compound; space group; system; method; remark; result
a-In-Ga-O (cation ratio In:Ga = 1:1); -; "Ga atom (neighbours O at 1.82, 1.85, 1.86 and 1.90 Å; nearest metal In at 3.00 Å), defect-free quenched configuration #4"; r²SCAN; "not checked against measurements; a learned potential made the glass"; initial-state Ga 1s binding-energy shift (relative to its element's mean in the defect-free film) 0.30 eV
gaseous RuEt(CO)2⁻; -; singlet, anion of: dicarbonyl(ethyl)ruthenium; ωB97X-D3(BJ); -; "shortest Ru-C distance (center to ligand) 1.806 Å; longest Ru-C distance (center to ligand) 2.125 Å; smallest C-Ru-C angle 90 degrees; largest C-Ru-C angle 162 degrees"
a free-standing (011) film of 8 cation layers cut from monoclinic (P21/c) ZrO2; -; with 3 H2O taken up on each face per 38 Å² cell; r2SCAN+rVV10; "not checked against measurements; sensitive to the arrangement of H; the k-mesh can miss a band edge"; electron affinity (from the bulk band edge, mean of both faces) 1.84 eV
(NH2 + H)/AlN(10-10) (one Al-NH2 bond per top Al, one N-H bond per top N); -; "C atom (in CH3AlCl; bonded to 3 H and Al) of the adsorbed product of the step N-H* + AlMe2Cl → N-AlMeCl* + CH4, at a coverage of 1.08/nm²"; r2SCAN+rVV10; the product may have lower forms; "shortest bond length C-H 1.09 Å; longest bond length C-H 1.10 Å; bond length C-Al 1.97 Å; height above the adsorbate-free surface's top heavy atom 1.4 Å"
second transition state in the aqueous cleavage of the Si-O bond of SiF2-O in the ring SiF2O(SiH2O)2 (a cluster model of strained SiO2) by HF; -; "3 further explicit waters, etchant at 1 mol/L, associative path; at this point: Si-O breaks and H transfer"; B3LYP-D4/C-PCM; -; "Si-O distance (bond to the leaving group) 2.190 Å; magnitude of the imaginary frequency 163 cm-1"
hydroxylated monoclinic HfO2(-111), with 2.3 terminal OH and 2.3 bridging OH per nm²; -; band of the O-H stretch of hydrogen-bonded OH bonded to two Hf (one mode per cell) at the reacting site before the step OH* + aniline → NHPh* + H2O, 1.3 nm² cell; rev-vdW-DF2; such values missed their lab check in r2SCAN+rVV10; harmonic wavenumber 2949 cm-1
SiO2 on 4H-SiC(11-20); -; "C dangling bond (backed by three Si) (charge -1; 0.8 Å into the 4H-SiC from the interface; nearest its centre are C at 0.0 Å, Si at 1.8 Å and Si at 1.8 Å) in a stack"; PBEsol on HSE06 geometries; "atoms' shifts narrowly missed their lab check; one small model of the interface"; "initial-state C 1s binding-energy shift caused by the defect (mean over 4 atoms 3.1 Å from the defect's centre) -0.54 eV; initial-state O 1s binding-energy shift caused by the defect (one atom 3.1 Å from the defect's centre) -0.63 eV; initial-state Si 2p binding-energy shift caused by the defect (one atom 3.1 Å from the defect's centre) -0.50 eV; initial-state Si 2p binding-energy shift caused by the defect (one atom 3.2 Å from the defect's centre) -0.57 eV"
CO adsorbed on Ru(0001) precovered with 13.8 O per nm²; -; 1.02 nm² cell; optB88-vdW//rev-vdW-DF2; the same calculation in rev-vdW-DF2 missed its lab check on clean surfaces; "adsorption energy (negative if bound) -0.73 eV; change in adsorption energy from the clean surface (positive if weaker) 1.25 eV"
pristine am-InGaZnO4 surface; -; As atom (bonded to 3 H, and to Zn of the surface) of intact adsorbed AsH3, at a coverage of 0.86/nm²; r2SCAN+rVV10; one small patch, and a learned potential made the glass; "shortest bond length As-H 1.49 Å; longest bond length As-H 1.50 Å; bond length As-Zn (to the surface) 2.49 Å; height above the adsorbate-free surface's top heavy atom 0.8 Å"
LaRh2P2; P4/nmm; structure optimized with r2SCAN; LAK; -; "ballistic conductance per area (across the (001) plane) 0.259 ×10¹⁵ S/m²; ballistic conductance per area (across the (100) plane) 0.452 ×10¹⁵ S/m²; ballistic conductance per area (across the (110) plane) 0.440 ×10¹⁵ S/m²; ballistic conductance per area (across the (101) plane) 0.430 ×10¹⁵ S/m²; ballistic conductance per area (across the (111) plane) 0.425 ×10¹⁵ S/m²"
amorphous Ga2O3 (a-Ga2O3); -; "O atom (bonded to 3 Ga; 2.43 Å from the defect) at an O vacancy holding two H (charge +2; as one H on metal and a hydroxyl; the missing O was bonded to 4 Ga; nearest metals Ga at 1.8 Å, Ga at 2.1 Å, Ga at 2.2 Å, Ga at 2.4 Å and Ga at 3.3 Å)"; r²SCAN; "such values missed their lab check; a learned potential made the glass"; "quadrupole coupling C_Q of ¹⁷O 4.29 MHz; field-gradient asymmetry η 0.61"
(530) symmetric tilt boundary between bcc W grains with a Σ17 misorientation about [001]; -; -; r²SCAN; not checked against measurements; work of separation 5.08 J/m²
HiPr-amd adsorbed on Ni/Si-terminated NiSi(111); -; HiPr-amd: N,N'-diisopropylacetamidine; r2SCAN+rVV10//rev-vdW-DF2; the same calculation in rev-vdW-DF2 missed its lab check; "adsorption energy (negative if bound) -2.68 eV; formation energy (against CH4(g), NH3(g) and H2(g)) 4.93 eV"
Σ9 (110)/(-7-78)[1-10] asymmetric tilt grain boundary in bcc Ta; -; -; r²SCAN; may depend on the cell's size; shortest Ta-Ta distance 2.58 Å
CaCu5-type SrPt5; -; structure optimized with r2SCAN; GGA-PBEsol; -; "ballistic conductance per area (across the (0001) plane) 0.662 ×10¹⁵ S/m²; ballistic conductance per area (across the (10-10) plane) 0.494 ×10¹⁵ S/m²; ballistic conductance per area (across the (11-20) plane) 0.502 ×10¹⁵ S/m²; ballistic conductance per area (across the (10-11) plane) 0.654 ×10¹⁵ S/m²"
zincblende BP; F-43m; F_P, neutral charge state, relaxed off-site F, defect density 1e20 cm^-3; PBEsol (partly with r2SCAN force constants) + T-matrix and Boltzmann transport; "the same calculation in r2SCAN missed its lab check; from a small supercell, whose images affect the defect strongly"; "mean phonon-defect scattering rate (1.5 THz) 0.29 ns⁻¹; mean phonon-defect scattering rate (2 THz) 1.0 ns⁻¹; mean phonon-defect scattering rate (3 THz) 8.4 ns⁻¹; mean phonon-defect scattering rate (4 THz) 190 ns⁻¹; mean phonon-defect scattering rate (6 THz) 120 ns⁻¹; mean phonon-defect scattering rate (8 THz) 130 ns⁻¹"
gaseous La(SiH3)Cl2; -; name: dichloro(silyl)lanthanum; ωB97X-D3(BJ); -; "zero-point energy 0.678 eV; lowest harmonic wavenumber 31 cm-1; highest harmonic wavenumber 2178 cm-1"
α-quartz SiO2(0001) with 9.7 geminal silanols per nm²; -; "F atom (in CF2; bonded to C; one of 2 alike) of reacted CF2 (turned into CHF2O (with OH from the slab, on Si)), coverage 0.70 per nm²"; HSE06 ΔSCF on r2SCAN+rVV10 geometries; "not checked against measurements; other products may be lower"; core-level F 1s binding-energy shift (relative to F bonded to C in gaseous CF2) -3.07 eV
3C-SiC; F-43m; interstitial Mo; DD-RSH-CAM; -; "distance from the Mo atom to its nearest neighbour, C (charge +4) 1.79 Å; distance from the Mo atom to its nearest neighbour, C (charge +3) 1.90 Å; distance from the Mo atom to its nearest neighbour, C (charge +2) 2.00 Å; distance from the Mo atom to its nearest neighbour, Si (charge +1) 2.15 Å; distance from the Mo atom to its nearest neighbour, Si (charge 0) 2.12 Å"
bixbyite In2O3; -; P_i; DD-RSH-CAM; this charge state isn't settled; "distance from the P atom to its nearest neighbour, O (charge +5) 1.52 Å; distance from the P atom to its nearest neighbour, O (charge +4) 1.52 Å; distance from the P atom to its nearest neighbour, O (charge +3) 1.58 Å"
H_i in a-In-Ga-Zn-O (In:Ga:Zn = 10:1:1); -; site-averaged value; DD-PBE0 + transition-state theory with r2SCAN prefactors; "a learned potential made the glass; not checked against measurements; in r2SCAN it would probably ionise first at some sites"; "log10 of the lowest-barrier hop's rate per second (charge -1, H moves among the metals, at 100 °C) 1.8; log10 of the lowest-barrier hop's rate per second (charge -1, H moves among the metals, at 250 °C) 5.1; log10 of the lowest-barrier hop's rate per second (charge -1, H moves among the metals, at 400 °C) 6.9"
aqueous equilibrium [WO4]²⁻ + Cl⁻ + H2O + H⁺ ⇌ [WO2Cl(OH)3]²⁻; -; -; ωB97M-V/C-PCM//B3LYP-D4 with no outer waters and a literature proton hydration energy; not checked against measurements, and ωB97M-V/SMD's mean absolute error on binding constants is 8.1 log units; log10 of the equilibrium constant at 25 °C 5.7
Si(100)-(2×1), with one Cl on each dimer atom; -; "Zr atom (in C8H24N4Zr; bonded to 4 N, and to Cl of the surface) of reacted Zr(NMe2)4 (split into C6H18ClN3Zr (with Cl from the slab, with no bond to the surface) and C2H6N (on Si)), coverage 0.85 per nm²"; HSE06 ΔSCF on r2SCAN+rVV10 geometries; "its lab check passed, but had no case like this; its calibration, in a metal, may not carry over; other products may be lower; less sure for a transition metal in a compound"; core-level Zr 3d5/2 binding energy (from the vacuum level of the adsorbate-free surface, calibrated to one measured line) 185.74 eV
H-decorated O vacancy near the interface of amorphous HfO2 on amorphous InGa3Zn2O8; -; at a depth of 0.2 Å in amorphous HfO2 from interface 1; TASK; "one site in one model; shallow levels aren't counted; the passivant doesn't stay bonded at the defect; its depth differs with its charge"; stable charge across the gap of amorphous InGa3Zn2O8 3 e
a-In-Zn-O (cation ratio In:Zn = 1:3); -; "O atom (bonded to 1 In and 3 Zn; to 4 Zn without the defect; 3.84 Å from the defect) at interstitial H (charge -1; as a hydroxyl; nearest metals Zn at 2.0 Å, Zn at 2.2 Å, Zn at 2.6 Å, In at 2.6 Å and Zn at 2.7 Å)"; r²SCAN; "not checked against measurements; a learned potential made the glass; it may ionize in a larger cell; metals trap two of the electrons, and in HSE06 such forms are almost never as stable as charge +1; without the cell's charged background, about 0.2 eV higher per unit of positive charge; with the core hole its sign may differ"; "initial-state O 1s binding-energy shift (relative to its element's mean in the defect-free film) 0.24 eV; initial-state O 1s binding-energy shift (relative to the same atom without the defect) -0.41 eV"
the reaction CH2CHC* → CHCHC* + H* on Si-terminated TiSi(210) (axes b < c < a); -; -; harmonic transition-state theory on RPBE//rev-vdW-DF2; -; "log10 of the forward rate constant in s⁻¹ (200 °C) 3.1; log10 of the forward rate constant in s⁻¹ (300 °C) 4.8; log10 of the forward rate constant in s⁻¹ (400 °C) 5.9; log10 of the backward rate constant in s⁻¹ (300 °C, per site at unit coverages) 7.2"
wurtzite GaN; -; Ca_Ga, q = -1; r²SCAN; -; "on-site force constant of Ca (softest direction) 13.3 eV/Å²; on-site force constant of Ca (intermediate direction) 15.6 eV/Å²; on-site force constant of Ca (stiffest direction) 15.6 eV/Å²"
HfF4(100); -; ligand transfer F* + B(CH3)3 → CH3* + BF(CH3)2, which hands CH3 to a top Hf atom (originally bonded to 6 F), periodic surface cell, 1.52 nm² in area; HSE06-D3(BJ)//r2SCAN+rVV10; not checked against measurements; "adsorption energy before reaction (negative if bound) -0.36 eV; reaction energy (from the separated reactants to the separated products) 0.64 eV; reaction energy (from the separated reactants to the adsorbed products, before desorption) -0.06 eV; desorption energy of the gaseous product 0.70 eV"
a-Ga-Zn-O (cation ratio Ga:Zn = 1:1); -; "O atom (bonded to 2 Ga and 1 Zn; 2.51 Å from the defect) at an O vacancy (charge 0; the missing O was bonded to 2 Ga and 2 Zn; nearest metals Ga at 1.4 Å, Ga at 1.6 Å, Zn at 2.3 Å, Zn at 2.8 Å and Zn at 2.9 Å)"; HSE06 on r2SCAN geometries; "such values missed their lab check; a learned potential made the glass"; quadrupole coupling C_Q of ¹⁷O 5.48 MHz
gas-phase reaction Pt(CO)3(CNMe) → Pt(CO)2(CNMe) + CO; -; CNMe: methyl isocyanide; a collision-limit estimate on ωB97M(2)//PBE0-D3(BJ); "not checked against measurements; at the collision or kT/h limit"; "log10 of an upper bound on the high-pressure rate constant in s⁻¹ (300 °C) 13.1; log10 of an upper bound on the high-pressure rate constant in s⁻¹ (400 °C) 13.1"
hydroxylated alpha-phase Al2O3 (0001) with 15.3 × 10¹⁴ bridging OH groups per cm²; -; "C atom (in C3H9HfO3; bonded to 3 H and O; one of 3 alike) of the adsorbed product of the step O-H* + Hf(OMe)4 → O-Hf(OMe)3* + MeOH, at a coverage of 0.73/nm²"; HSE06 ΔSCF on r2SCAN+rVV10 geometries; "its lab check passed, but had no case like this; the product may have lower forms"; core-level C 1s binding energy (from the vacuum level of the adsorbate-free surface, calibrated to one measured line) 290.39 eV
beta-Si3N4; -; O_i, charge state -2, free-carrier scattering neglected, defect concentration 1 × 10²⁰ cm⁻³, directionally averaged; PBEsol (partly with r2SCAN force constants) + T-matrix and Boltzmann transport; "the same calculation in r2SCAN missed its lab check on dopants that give free carriers; the defect's scattering is probably a little low; this method makes the pure crystal's conductivity far too high"; "lattice thermal conductivity at 200 K 135 W/(m K); lattice thermal conductivity at 400 K 69.5 W/(m K); lattice thermal conductivity at 600 K 47.8 W/(m K)"